First-principles data

With DFT-r2SCAN, we obtain for nickel gallium boride (Ni₂₁Ga₂B₆) [Fm3̄m, cubic] (remark: the magnetic order is undecided) a magnetic moment of 0.07 μB per atom.
With G0W0 from r²SCAN, we obtain for Cu2SnBr6 [P-1] a calculated excess of the least direct gap over the band gap by G0W0, before the exciton of 0.02 eV.
Calculations on KSi₂O₄Br [R3̄m, rhombohedral] with r²SCAN+rVV10 yield a shear modulus of 14 GPa and a Young's modulus of 38 GPa.
With DFT-PBE, we obtain for lanthanum magnesium tin hydride (LaMgSnH) [P6̄m2, hexagonal] a volume of 21.4 Å³ per atom.